Calculated properties

Calculations on a Ga atom (bonded to 5 O at 1.84 to 2.11 Å) in InGaZnO4 (amorphous, quench rate = 270 K/ps) (defect-free, quenched sample 4) with LAK on r²SCAN geometries (remark: such values missed their lab check; a learned potential made the glass) yield a quadrupole coupling C_Q of ⁷¹Ga of -19.3 MHz.
Calculations on a Ga atom (bonded to 4 O; 3.27 Å from the defect) at an O vacancy (charge +2; the missing O was bonded to 2 Ga and 1 Zn; nearest metals Ga at 2.0 Å, Zn at 2.4 Å, Ga at 2.9 Å, Ga at 3.0 Å and Ga at 3.1 Å) in amorphous gallium zinc oxide with an atomic Ga:Zn ratio of 5:1 with LAK on r²SCAN geometries (remark: such values missed their lab check; a learned potential made the glass; includes a lasting rearrangement of the glass) yield a quadrupole coupling C_Q of ⁷¹Ga of 33.1 MHz.
With r²SCAN, we obtain for a Ga atom (bonded to 4 O; 3.06 Å from the defect) at an O vacancy holding one H (charge +1; as H on metal; the missing O was bonded to 3 Ga; nearest metals Ga at 1.7 Å, Ga at 1.9 Å, Ga at 2.5 Å, Ga at 3.1 Å and Ga at 3.5 Å) in amorphous Ga2O3 (remark: such values missed their lab check; a learned potential made the glass) a quadrupole coupling C_Q of ⁷¹Ga of 27.4 MHz and a field-gradient asymmetry η of 0.53.
Calculations on a Ga atom (bonded to 4 O at 1.81 to 1.94 Å) in non-crystalline In–Ga–Zn oxide with [In]:[Ga]:[Zn] = 1:4:1 (defect-free, quenched sample 1) with r²SCAN (remark: such values missed their lab check; a learned potential made the glass) yield a quadrupole coupling C_Q of ⁷¹Ga of 25.9 MHz and a field-gradient asymmetry η of 0.41.
With LAK on r²SCAN geometries, we obtain for a Ga atom (bonded to 4 O at 1.79 to 1.90 Å) (the higher in coupling of 2 such) in non-crystalline In–Ga–Zn oxide with [In]:[Ga]:[Zn] = 3:1:1 (defect-free, quenched sample 4) (remark: such values missed their lab check; a learned potential made the glass) a quadrupole coupling C_Q of ⁷¹Ga of 19.3 MHz.
With LAK on r²SCAN geometries, we obtain for a Ga atom (with a share of the trapped electrons; neighbours O at 1.83, 1.90 and 1.99 Å; nearest metal In at 2.57 Å; 2.92 Å from the defect) at interstitial H (charge -1; as a hydroxyl; nearest metals Zn at 2.4 Å, Zn at 2.5 Å, Zn at 2.8 Å, In at 2.9 Å and Ga at 2.9 Å) in non-crystalline In–Ga–Zn oxide with [In]:[Ga]:[Zn] = 1:3:2 (remark: such values missed their lab check; a learned potential made the glass; metals trap two of the electrons, and in HSE06 such forms are almost never as stable as charge +1; the sign means little, as η is near 1) a quadrupole coupling C_Q of ⁷¹Ga of -24.4 MHz and a field-gradient asymmetry η of 0.97.
With LAK on r²SCAN geometries, we obtain for a Ga atom (bonded to 5 O; 3.25 Å from the defect) at interstitial H (charge -1; as a hydroxyl; nearest metals In at 2.6 Å, In at 2.7 Å, In at 2.8 Å, In at 2.9 Å and In at 3.1 Å) in amorphous In-Ga oxide (In:Ga = 3:1) (remark: such values missed their lab check; a learned potential made the glass; it may ionize in a larger cell; metals trap two of the electrons, and in HSE06 such forms are almost never as stable as charge +1) a quadrupole coupling C_Q of ⁷¹Ga of 6.8 MHz.
With r²SCAN, we obtain for a Ga atom (bonded to 4 O; 2.61 Å from the defect) at interstitial H (charge +1; as a hydroxyl; nearest metals In at 2.3 Å, Ga at 2.6 Å, In at 2.6 Å, In at 2.7 Å and Ga at 2.9 Å) in non-crystalline In–Ga–Zn oxide with [In]:[Ga]:[Zn] = 2:2:1 (remark: such values missed their lab check; a learned potential made the glass) a quadrupole coupling C_Q of ⁷¹Ga of 11.8 MHz and a field-gradient asymmetry η of 0.49.
With HSE06 on r²SCAN geometries, we obtain for a Ga atom (bonded to 4 O at 1.83 to 1.89 Å) (the higher in coupling of 2 such) in non-crystalline In–Ga–Zn oxide with [In]:[Ga]:[Zn] = 1:2:1 (defect-free, quenched sample 4) (remark: such values missed their lab check; a learned potential made the glass) a quadrupole coupling C_Q of ⁷¹Ga of 25.0 MHz.
With r²SCAN, we obtain for a Ga atom (bonded to 4 O; 3.56 Å from the defect) at interstitial H (charge +1; as a hydroxyl; nearest metals In at 2.7 Å, In at 2.7 Å, In at 2.7 Å, Ga at 3.0 Å and In at 3.3 Å) in amorphous In-Ga oxide (In:Ga = 1:1) (remark: such values missed their lab check; a learned potential made the glass; the sign means little, as η is near 1) a quadrupole coupling C_Q of ⁷¹Ga of -22.3 MHz and a field-gradient asymmetry η of 0.99.